Calculated properties

At the r2SCAN on HSE06 geometries level, the O_{N}-P_{Si} associate in beta-trisilicon tetranitride (charge +1, spin 1/2, on the N site with 3 Si at a mean 1.73 Å, about Cs symmetry, nucleus: N with 3 Si at 1.74 to 1.75 Å, 2.61 Å from the atom with the most spin) (remark: this charge is never the stable one; in a test radical the isotropic part was over 25% off the all-electron value) shows a ¹⁴N isotropic hyperfine coupling constant of 6.51 MHz and a ¹⁴N anisotropic hyperfine constant b (A∥ = a + 2b) of 3.26 MHz.
According to DD-PBE0 on HSE06 geometries, the Zn_{Si} defect in sinoite (disilicon dinitride oxide) (charge +1, spin 3/2, about C1 symmetry, nucleus: N with 2 Si at 1.74 to 1.75 Å and 1 Zn at 1.92 Å, 3.02 Å from the atom with the most spin) (remark: not fully relaxed) has a ¹⁴N isotropic hyperfine coupling constant of 9.22 MHz, a ¹⁴N anisotropic hyperfine constant b (A∥ = a + 2b) of 12.9 MHz, an e²Qq/h (¹⁴N) of 5.09 MHz and a ∫(ρ↑ − ρ↓) dV over the atom's Voronoi cell of 0.827 electrons.
According to hybrid DFT (HSE06), interstitial F next to interstitial F in wurtzite GaN in P63mc (charge -1, spin 1/2, about Cs symmetry, nucleus: N with 4 Ga at 1.92 to 1.97 Å, 2.69 Å from the atom with the most spin, mean of 2 alike) has a ¹⁴N isotropic hyperfine coupling constant of 9.53 MHz, a ¹⁴N anisotropic hyperfine constant b (A∥ = a + 2b) of 2.79 MHz, an e²Qq/h (¹⁴N) of -0.58 MHz, an asymmetry parameter of the electric-field-gradient (EFG) tensor of 0.38, a ∫(ρ↑ − ρ↓) dV over the atom's Voronoi cell of 0.048 electrons and a s-orbital spin population in the atom's PAW sphere of 0.004 electrons.
According to r2SCAN on HSE06 geometries, the V_{Al}-Hᵢ associate in AlN (aluminium nitride) (charge 0, spin 1, about Cs symmetry, nucleus: N with 3 Al at 1.87 to 1.89 Å, with the most spin, mean of 2 alike) (remark: in a test radical the isotropic part was over 25% off the all-electron value) has a ¹⁴N isotropic hyperfine coupling constant of 23.5 MHz and a ¹⁴N anisotropic hyperfine constant b (A∥ = a + 2b) of 16.6 MHz.